First-principles data

Calculations on an O atom (neighbours Ga at 1.84 Å (which has 4 O), In at 2.23 Å (4 O), Zn at 2.35 Å (5 O), In at 2.40 Å (6 O); 5.22 Å from the defect) at an O vacancy holding one H (charge 0; as H on metal; the missing O was bonded to 3 In; nearest metals In at 2.0 Å, In at 2.2 Å, In at 2.3 Å, Zn at 3.1 Å and In at 3.1 Å) in am-InGaZnO<sub>4</sub> with r2SCAN (remark: a learned potential made the glass; the structure isn't a minimum in HSE06; it may ionize in a larger cell; this form is never the stable one in HSE06) yield a net s spin on the atom (in its PAW sphere) of 0.005 electrons and a net p spin on the atom (in its PAW sphere) of 0.038 electrons.